Calculated properties

1. YIrAl [No. 57]: r²SCAN mean net atomic charge of Y from Bader analysis 1.68 e, mean net atomic charge of Ir from Bader analysis -3.29 e, mean net atomic charge of Al from Bader analysis 1.60 e
2. MoRh5Ga4 [No. 123]: r²SCAN bare Drude plasma energy 4.64 eV, lowest principal unscreened plasma frequency 4.45 eV, lowest bulk plasmon energy 20.29 eV, solar absorptivity of the opaque material 42 %, luminous transmittance of a 10 nm thick film 21 %, spectral width of the indefinite-permittivity range 0.00 eV
3. aluminum monosulfide [No. 12]: r2SCAN+rVV10 shifted to the HSE06 gap calculated energy difference ΔE (absorption onset minus band gap) 1.13 eV, lowest photon energy with direct absorption coefficient α_dir ≥ 10 μm⁻¹ 3.96 eV, direct-transition absorption coefficient α(589 nm) 0.00 per μm, ideal solar cell efficiency for a 0.5 μm thick absorber with direct absorption only 0.5 %
4. Sc5In4Ga [No. 123]: r²SCAN cell volume per atom 22 A^3/atom
5. Y3Rh8Sb4 [No. 225]: r²SCAN bulk modulus B0 159 GPa
6. La2AuZn [Fm-3m]: r²SCAN mean Bader atomic volume of lanthanum 24.1 Å³, mean Bader atomic volume of gold 32.8 Å³, mean Bader atomic volume of zinc 26.2 Å³
7. Bi2Sb2S3 [No. 166]: r2SCAN+rVV10 heat of formation -0.3 eV atom⁻¹
8. Pb2YSbO6 [No. 12]: HSE06 calculated band gap 3.4 eV
9. Ba3IrO6 [No. 225]: r²SCAN valence-band separation Ev1 − Ev2 within the VBM spin channel 0.20 eV
10. YPdAg [No. 63]: r²SCAN spectral width of the indefinite-permittivity range 0.00 eV, average interband dielectric loss factor ε″ over the 800–2500 nm band 40
11. LaZn2Al6 [No. 123]: r²SCAN spectral width of the indefinite-permittivity range 0.00 eV, average interband dielectric loss factor ε″ over the 800–2500 nm band 62
12. NaLi2AgS2 [No. 72]: r²SCAN mean Bader atomic volume of sodium 9.4 Å³, mean Bader atomic volume of lithium 3.7 Å³, mean Bader atomic volume of silver 25.8 Å³, mean Bader atomic volume of sulfur 35.5 Å³
13. NbSn2 [No. 70]: r²SCAN density of electronic states at εF 0.54 per eV per atom
14. TaWMo6 [No. 123]: r²SCAN shortest Mo–Mo distance 2.74 Å, nearest-neighbour W–Mo distance 2.74 Å, nearest-neighbour Ta–Mo distance 2.75 Å
15. Y3PtIn3Ge2 [No. 189]: r²SCAN Fermi-level DOS including spin-orbit effects 0.45 per eV per atom
16. TaFe4Al3 [No. 123]: r²SCAN cell volume per atom 13 A^3/atom
17. Ba2SrPbS4 [No. 74]: r2SCAN+rVV10 mh* (∥ a) 0.78 m₀, mh* (∥ b) 0.86 m₀, effective mass of holes in the c direction 1.2 m₀
18. LaTa2N4 [No. 63]: r²SCAN imaginary part of the dielectric constant due to interband transitions at 3 eV 8.6, imaginary part of the dielectric constant due to interband transitions at 5 eV 8.3
19. Fr2AgScBr6 [No. 225]: r2SCAN+rVV10 me* 6.10 m₀
20. K2ThCl6 [No. 14]: r2SCAN+rVV10 potassium electric field gradient (Vzz) -0.65 ×10²¹ V/m², ηQ(K) 0.10, K quadrupolar coupling constant CQ (absolute value) 0.949 MHz, highest-frequency K NQR line 0.475 MHz, thorium electric field gradient (Vzz) -5.29 ×10²¹ V/m², ηQ(Th) 0.83
21. V3Mo3Al2 [No. 155]: r²SCAN resistivity–mean free path product along the worst axis 21.9 ×10⁻¹⁶ Ω m², current spin polarization -39 %
22. Mn3OF5 [Cmmm]: r2SCAN+U partial DOS of Mn 3d states at EF per eV and Mn atom 0.092, partial DOS of O 2p states at EF per eV and O atom 0.15, partial DOS of F 2p states at EF per eV and F atom 0.011
23. Zr6FeCo [No. 38]: r²SCAN mean net atomic charge of Zr from Bader analysis 0.64 e, mean net atomic charge of Fe from Bader analysis -1.86 e, mean net atomic charge of Co from Bader analysis -1.96 e
24. Cs4PdP2S8 [No. 2]: r2SCAN+rVV10 effective mass of holes at 25° to the b-axis 3.4 m₀, hole effective mass at 19° from the c axis 6.0 m₀, hole effective mass at 19 degrees from the direction perpendicular to the bc plane 12 m₀
25. Ba2AuIn3Ga4 [P-4m2]: r²SCAN nearest-neighbour Au–Ga distance 2.75 Å, nearest-neighbour In–Ga distance 2.75 Å, nearest-neighbour Ba–In distance 3.61 Å
26. C9H4MnN2O4 [No. 14]: r2SCAN+rVV10 m*e (∥ layers) 7.0 m₀, electron DOS effective mass 8.2 m₀, effective density of states in the conduction band at 300 K 5.9e+20 per cm³, CB1–CB2 separation within the CBM spin channel 0.00 eV, mh* (DOS) 25 m₀, NV (300 K) 3.1e+21 per cm³
27. Al3Si [No. 221]: r²SCAN mean Bader atomic volume of aluminum 12.7 Å³, mean Bader atomic volume of silicon 23.1 Å³
28. LiHfON [No. 123]: r2SCAN with spin–orbit coupling valence-band spin-splitting energy 0.00 meV, valence-band spin-splitting constant 0.00 eV Å, spin-splitting energy ΔE (CB) 0.00 meV, conduction-band spin-splitting constant α 0.00 eV Å
29. FeCoIr4 [No. 36]: r²SCAN 3d orbital population per Fe atom (occupied states) 6.5, occupied Fe 3d band centre relative to EF -3.42 eV, 3d orbital population per Co atom (occupied states) 7.7, occupied Co 3d band centre relative to EF -2.54 eV, 5d orbital population per Ir atom (occupied states) 7.9, occupied Ir 5d band centre relative to EF -3.78 eV
30. Ti2FeNiIr2Al2 [P-4m2]: r²SCAN titanium electric field gradient (Vzz) 0.65 ×10²¹ V/m², ηQ(Ti) 0.89, Ti quadrupolar coupling constant CQ (absolute value) 3.89 MHz, highest-frequency Ti NQR line 0.763 MHz, iron electric field gradient (Vzz) 0.93 ×10²¹ V/m², ηQ(Fe) 0.00
31. cesium monouranate [No. 139]: r²SCAN modulus of rigidity 24.4 GPa, Young's modulus E 62.5 GPa, negative ratio of transverse to axial strain 0.28, ρ 6.49 g/cc, bulk modulus 41.9 GPa, Ranganathan–Ostoja-Starzewski anisotropy index 2.9 [expt.: density 6.6 g/cm³ (tetragonal, 298 K)]
32. Rb2TiCl5F [I4mm]: r2SCAN+rVV10 shifted to the HSE06 gap lowest photon energy with direct absorption coefficient α_dir ≥ 1 μm⁻¹ 3.61 eV, calculated energy difference ΔE (absorption onset minus band gap) 0.19 eV, lowest photon energy with direct absorption coefficient α_dir ≥ 10 μm⁻¹ 3.84 eV, direct-transition absorption coefficient α(589 nm) 0.00 per μm, ideal solar cell efficiency for a 0.5 μm thick absorber with direct absorption only 0.9 %